DFT (r2SCAN) predicts that the (0001) face of rhombohedral Ni2Al5Se2 in R-3m, no. 166 (no spin) has a surface energy of 0.0 J/m^2.
r2SCAN+rVV10 gives the (1 1 0) face of tetragonal TlIn3P4 in I-42m, no. 121 a surface energy of 0.8 J/m^2.
r2SCAN+rVV10 gives the (1 0 -2) face of triclinic Hg3V2O6 in P-1, no. 2 a surface energy of 0.5 J/m^2.
DFT (r2SCAN) gives the (1 0 2) face of tetragonal TiW2Au in P42/mmc, no. 131 a surface energy of 2.5 J/m^2.